According to BEEF-vdW, Y4GaScN6 [#12] (remark: doubtful: it includes the strain energy of another functional's geometry) has an Y5ScN6–Ga5ScN6 mixing energy (C2/m endmembers as reference) of 69.91 meV atom⁻¹.
According to PET-MAD-S 1.6 (machine-learned potential), Y2Ga3ScN6 [#5] (remark: doubtful: the cell and its end members may not have kept one structure) has an Y5ScN6–Ga5ScN6 mixing energy (C2/m endmembers as reference) of 92.00 meV atom⁻¹.
At the HSE06 hybrid DFT level, YGa4ScN6 [#12] (remark: doubtful: the cell and its end members may not have kept one structure) shows an Y5ScN6–Ga5ScN6 mixing energy (C2/m endmembers as reference) of 66.20 meV atom⁻¹.